{"compound": "Ti3Sb", "space_group": "Pm-3n", "system": "dilute Si solute", "method": "DFT (r2SCAN)", "remark": "it replaces Sb; with a chemical potential of -1.78 eV for the replaced atom", "solution enthalpy referenced to the pure solute element [eV]": -1.66}
{"compound": "Mo", "space_group": "Im-3m", "system": "dilute Hf solute", "method": "DFT (r2SCAN)", "remark": "it replaces Mo", "solution enthalpy referenced to the pure solute element [eV]": -0.47, "heat of solution ΔH_sol at the solubility limit [eV]": 0.03, "solute relaxation volume [Å³ per solute atom]": 4.0, "strongest impurity–vacancy binding energy (vacancy on a neighbouring site) [eV]": 0.09}
{"compound": "NiBi3", "space_group": "Pnma", "system": "dilute Si solute", "method": "r2SCAN+rVV10", "remark": "it replaces Bi; with a chemical potential of 0.0 eV for the replaced atom", "solution enthalpy referenced to the pure solute element [eV]": 0.37}
{"compound": "tetragonal Ir2Si2Sm", "space_group": "I4/mmm", "system": "single phosphorus impurity atom", "method": "DFT (r2SCAN)", "remark": "it replaces Si; with a chemical potential of -1.43 eV for the replaced atom", "solution enthalpy referenced to the pure solute element [eV]": -1.21}
{"compound": "MgAg2In", "space_group": "Fm-3m", "system": "dilute Mn solute", "method": "DFT (r2SCAN)", "remark": "it replaces Mg; with a chemical potential of -0.46 eV for the replaced atom", "solution enthalpy referenced to the pure solute element [eV]": 0.16}
{"compound": "Ta2N", "space_group": "P-31m", "system": "dilute Fe solute", "method": "DFT (r2SCAN)", "remark": "it replaces Ta; with a chemical potential of -0.39 eV for the replaced atom", "solution enthalpy referenced to the pure solute element [eV]": 1.61}
{"compound": "cubic N8NbTi7", "space_group": "Fm-3m", "system": "single antimony impurity atom", "method": "DFT (r2SCAN)", "remark": "it replaces Nb; with a chemical potential of -1.65 eV for the replaced atom", "solution enthalpy referenced to the pure solute element [eV]": 4.82}
{"compound": "orthorhombic B2IrV2", "space_group": "Pnnm", "system": "single chromium impurity atom", "method": "DFT (r2SCAN)", "remark": "it replaces V; with a chemical potential of -1.17 eV for the replaced atom", "solution enthalpy referenced to the pure solute element [eV]": -0.12}
{"compound": "hexagonal Ga3Ti2Zr3", "space_group": "P63/mcm", "system": "single tellurium impurity atom", "method": "DFT (r2SCAN)", "remark": "it replaces Ga; with a chemical potential of -1.44 eV for the replaced atom", "solution enthalpy referenced to the pure solute element [eV]": -2.45}
{"compound": "orthorhombic PtScZn", "space_group": "Cmcm", "system": "single tin impurity atom", "method": "DFT (r2SCAN)", "remark": "it replaces Sc; with a chemical potential of -1.69 eV for the replaced atom", "solution enthalpy referenced to the pure solute element [eV]": -0.25}
{"compound": "χ-Co3W", "system": "single titanium impurity atom", "method": "DFT (r2SCAN)", "remark": "it replaces W; with a chemical potential of 0.0 eV for the replaced atom", "solution enthalpy referenced to the pure solute element [eV]": -0.90}
{"compound": "tetragonal dimolybdenum nitride", "space_group": "I41/amd", "system": "dilute titanium-on-molybdenum substitution", "method": "DFT (r2SCAN)", "remark": "with a chemical potential of 0.0 eV for the replaced atom", "solution enthalpy referenced to the pure solute element [eV]": -2.18}
{"compound": "rhombohedral Mo6S8Sb", "space_group": "R-3", "system": "single palladium impurity atom", "method": "DFT (r2SCAN)", "remark": "it replaces Sb; with a chemical potential of -0.11 eV for the replaced atom", "solution enthalpy referenced to the pure solute element [eV]": -0.46}
{"compound": "L12 IrMn3", "space_group": "Pm-3m", "system": "single aluminum impurity atom", "method": "DFT (r2SCAN)", "remark": "it replaces Mn; with a chemical potential of -0.23 eV for the replaced atom", "solution enthalpy referenced to the pure solute element [eV]": -0.95}
{"compound": "rhombohedral Sb8Te9", "space_group": "R-3m", "system": "single bismuth impurity atom", "method": "r2SCAN+rVV10", "remark": "it replaces Sb; with a chemical potential of -0.02 eV for the replaced atom", "solution enthalpy referenced to the pure solute element [eV]": -0.34}
{"compound": "Fe4Pt", "space_group": "I4/m", "system": "dilute Cu solute", "method": "DFT (r2SCAN)", "remark": "it replaces Pt; with a chemical potential of -0.64 eV for the replaced atom", "solution enthalpy referenced to the pure solute element [eV]": 0.48}
{"compound": "rock-salt vanadium(III) nitride", "system": "single phosphorus impurity atom", "method": "DFT (r2SCAN)", "remark": "it replaces V; with a chemical potential of -1.42 eV for the replaced atom", "solution enthalpy referenced to the pure solute element [eV]": 2.05}
{"compound": "orthorhombic ordered TiGe1.5Si0.5", "space_group": "C2221", "system": "single niobium impurity atom", "method": "DFT (r2SCAN)", "remark": "it replaces Ti; with a chemical potential of -1.33 eV for the replaced atom", "solution enthalpy referenced to the pure solute element [eV]": -1.26}
{"compound": "D03 Ta3W", "system": "single copper impurity atom", "method": "DFT (r2SCAN)", "remark": "it replaces Ta; with a chemical potential of -0.01 eV for the replaced atom", "solution enthalpy referenced to the pure solute element [eV]": 0.65}
{"compound": "orthorhombic GaPt2Zr", "space_group": "Cmcm", "system": "single barium impurity atom", "method": "DFT (r2SCAN)", "remark": "it replaces Zr; with a chemical potential of -1.97 eV for the replaced atom", "solution enthalpy referenced to the pure solute element [eV]": 1.08}
{"compound": "tetragonal GeTa3", "space_group": "I-4", "system": "single iridium impurity atom", "method": "DFT (r2SCAN)", "remark": "it replaces Ge; with a chemical potential of -1.24 eV for the replaced atom", "solution enthalpy referenced to the pure solute element [eV]": -1.08}
{"compound": "monoclinic Ca2N5W2", "space_group": "C2/m", "system": "dilute oxygen-on-nitrogen substitution", "method": "DFT (r2SCAN)", "remark": "with a chemical potential of -0.28 eV for the replaced atom", "solution enthalpy referenced to the pure solute element [eV]": -2.37}
{"compound": "L12 GeMn3", "system": "single gallium impurity atom", "method": "DFT (r2SCAN)", "remark": "it replaces Ge; with a chemical potential of -0.48 eV for the replaced atom", "solution enthalpy referenced to the pure solute element [eV]": -0.47}
{"compound": "cubic Ir3La3O11", "space_group": "Pn-3", "system": "single aluminum impurity atom", "method": "DFT (r2SCAN)", "remark": "it replaces Ir; with a chemical potential of -0.71 eV for the replaced atom", "solution enthalpy referenced to the pure solute element [eV]": -5.98}